According to r2SCAN+rVV10, HfO2 in the polar orthorhombic Pca2_1 phase ((011) film, -1% epitaxial strain) has a Q_Bader(Hf), mean of 2.73 e and a Q_Bader(O), mean of -1.36 e.